Calculations on the band of the symmetric Hf-O stretch of O bonded to C and Hf (one mode per cell) at the reacting site after the step O-Hf(OMe)3* → O-HfH(OMe)2* + H2C=O (earlier: Hf(OMe)4 monomer binds at O-H and loses OMe as MeOH) on α-cristobalite SiO2(101) with a single-silanol density of 4.9 nm⁻² (1.6 nm² per periodic cell) with r2SCAN+rVV10 (remark: not checked against measurements; the product may have lower forms; less sure, as it couples to atoms that were held) yield an integrated IR absorption intensity per cell, polarised along the surface normal of 8.2 km/mol.